DFT results

GeSc2Te4 (#82); r²SCAN; bulk modulus 19 GPa
Mg5CrSi6O18 (#46), long dopant–dopant distance; GGA-PBEsol; calculated ε(lowest unoccupied) − ε(highest occupied) 0.591 eV
Ac4CuAg3O4SeS3 (#8); GGA-PBEsol; E_f -2.04 eV/atom
MgCdZn4S6 (P3m1), neutral S vacancy (site 1 of 6), 36-atom cell; DD-r²SCANH; calculated largest energy gap near the Fermi level 2.988 eV; calculated ε(lowest unoccupied) − ε(highest occupied) 2.988 eV
molybdenum dinitride (MoN2) (#187), W_{Mo} center, 1 in every 12 substituted; GGA-PBEsol; calculated largest energy gap near the Fermi level 1.019 eV; calculated ε(lowest unoccupied) − ε(highest occupied) 1.019 eV
niobium tetratelluride (NbTe4) (#15), Ca_{Nb} center, 1 in every 6 substituted; r²SCAN; calculated ε(lowest unoccupied) − ε(highest occupied) 0.000 eV
TiNbWN3 (#156), neutral V_{N} center (next to 3 Nb and 3 Ti), 24-site supercell, all Δμ = 0 relative to the elemental phases; r²SCAN; E_f 4.63 eV
zinc telluride (ZnTe) (#136), (100) facet, 18.5-Å-thick slab; vdW-DF2; ionization energy 5.53 eV; vs lab value: ZnTe (F-43m): ionisation energy 5.79 eV
ZrCo2As2 (#129); PBEsol+DMFT; largest long-lived d-shell local moment in the paramagnetic state 0.379 Bohr magnetons; largest unscreened (instantaneous) d-shell local moment 1.401 Bohr magnetons; quasiparticle mass enhancement factor m*/mb 1.571
GaAlSb2 (I-42d), (110) surface, 13.0 Å film; LDA (remark: doubtful: it includes the strain energy of another functional's geometry); specific surface energy 0.69 J/m^2
RhPd2Cu5 (#139), (100) facet, 9.5-Å-thick slab; GGA-PBEsol; electronic density of states near the Fermi level (within about 0.2 eV) 0.984 states/eV per atom
Sr2PtH6 (Cmce), (110) surface, 5.1 Å film; vdW-DF2 (remark: doubtful: it includes the strain energy of another functional's geometry); specific surface energy 0.60 J/m^2
Co2PdSi2 (#127), (100) facet, 13.2-Å-thick slab; vdW-DF-C09; electronic density of states near the Fermi level (within about 0.2 eV) 0.657 states/eV per atom
Pt3Pd2Ga (#12), (010) facet, 4.2-Å-thick slab; HSE; calculated energy gap 0.00 eV
WMo2S4Te2 (Cm), sheet, 1 layer; SOGGA; calculated minimum direct energy gap 1.571 eV
Rh2Cu5 (#2), neutral V_{Cu} center (next to 9 Cu and 3 Rh), Cu-rich case, periodic cell with 28 atoms; PET-MAD-S 1.6 (machine-learned potential); E_f 1.39 eV
Eu2PBr (#166); r²SCAN; electronic density of states near the Fermi level (within about 0.4 eV) 3.317 states/eV per atom; spin polarization near the Fermi level 98.86 %; largest local magnetic moment (spin contribution) 6.542 Bohr magnetons
La2PtSe (P63/mmc); rev-vdW-DF2 (remark: doubtful: it includes the strain energy of another functional's geometry); E_f -1.48 eV/atom
Ti2Nb5Mo (#139); r²SCAN+D3(BJ)-ATM; average volume per atom 17.2 Å^3/atom
barium hexafluorozirconate (BaZrF6) (#67), (110) facet, 12.6-Å-thick slab; r²SCAN+D3(BJ)-ATM; specific surface energy 0.46 J/m^2
Cs2NpBr6 (#225), (111) facet, 12.7-Å-thick slab; HSE; magnetization M 0.33 μB per atom
VSn2 (#140), (101) facet, 8.3-Å-thick slab; r²SCAN; average nearest-neighbor distance ⟨dNN⟩ 2.614 Å; separation of the film's two opposite outermost atomic planes 6.926 Å; shortest interatomic distance d_min 2.408 Å
paramontroseite VO2 (Pnma), Ca substituting for V, 1 in 8; vdW-DF-cx; electronic density of states near the Fermi level (within about 0.4 eV) 0.384 states/eV per atom; spin polarization near the Fermi level 69.42 %; net μ_spin per cell 4.973 Bohr magnetons; largest local magnetic moment (spin contribution) 1.321 Bohr magnetons
MnGa2SbO8 (#65), In_{Ga} center, 1 in every 4 substituted; r²SCAN; cell length a 6.383 Å; unit-cell edge length b 6.574 Å; length of lattice vector c 6.051 Å; mean distance between the dopant and its 6 nearest neighbours 2.102 Å; volume change per atom 3.799 %